Computed values

## F at a subsurface interstitial site of the Si/Ti-terminated TiSi(210) surface, axes b < c < a, 1.0 F atoms/nm², most stable site 2.15 to 4.3 Å deep
rev-vdW-DF2 results
lowest of the three F normal-mode frequencies in a rigid host: 323 cm-1
vibrational wavenumber of F in the frozen host (intermediate mode of three): 350 cm-1
highest of three vibrational eigenfrequencies with only the F atom free to move: 400 cm-1